{"compound": "BaS", "space_group": "#194", "system": "+1.6% uniaxial strain parallel to [1-100]", "method": "PBE", "lowest optical phonon at the zone centre (negative if imaginary) [cm⁻¹]": 45.07}
{"compound": "elpasolite Cs2LiLaCl6", "space_group": "#225", "system": "P = 3 GPa", "method": "PBE", "lowest optical phonon at the zone centre (negative if imaginary) [cm⁻¹]": 19.78, "mean electronic relative permittivity": 3.073}
{"compound": "LiInOTe", "space_group": "#25", "system": "(001) biaxial strain, ε = -0.75%", "method": "PBE", "lowest optical phonon at the zone centre (negative if imaginary) [cm⁻¹]": 57.91}
{"compound": "ordered AlSe0.75S0.25", "space_group": "#156", "method": "PET-MAD-S 1.6+D3(BJ) (machine-learned potential)", "lowest optical phonon at the zone centre (negative if imaginary) [cm⁻¹]": 22.02}
{"compound": "L12 Cu3Au", "space_group": "#221", "method": "PBEsol", "lowest optical phonon at the zone centre (negative if imaginary) [cm⁻¹]": 126.6}
{"compound": "Sn5Ge4C", "space_group": "#160", "method": "GFN1-xTB (tight binding)", "lowest optical phonon at the zone centre (negative if imaginary) [cm⁻¹]": 20.62}
{"compound": "Hf3Fe6Sn2C", "space_group": "P-3m1", "method": "SevenNet-l3i5 (machine-learned potential)", "lowest optical phonon at the zone centre (negative if imaginary) [cm⁻¹]": -155.6}
{"compound": "In2AlP2As", "space_group": "#44", "system": "-2% uniaxial strain parallel to [010]", "method": "PBEsol", "lowest optical phonon at the zone centre (negative if imaginary) [cm⁻¹]": 66.36}
{"compound": "PtTiN2", "space_group": "#166", "method": "PET-OMat-S (machine-learned potential)", "lowest optical phonon at the zone centre (negative if imaginary) [cm⁻¹]": -25.14}
{"compound": "TiTa", "space_group": "Cmmm", "system": "+2.4% uniaxial strain along [100]", "method": "CHGNet 0.3.0 (machine-learned potential)", "lowest optical phonon at the zone centre (negative if imaginary) [cm⁻¹]": 70.78}
{"compound": "Ta4Co7Cu", "space_group": "#12", "method": "EAM (force field)", "lowest optical phonon at the zone centre (negative if imaginary) [cm⁻¹]": 60.68}
{"compound": "TaWVP3", "space_group": "#8", "method": "PET-OMAD-S (machine-learned potential)", "lowest optical phonon at the zone centre (negative if imaginary) [cm⁻¹]": 123.5}